CaYAgTe₃ (calcium yttrium silver telluride) in Cmcm | MACE-MPA-0 (machine-learned potential) | average volume per atom: 29.8 A^3/atom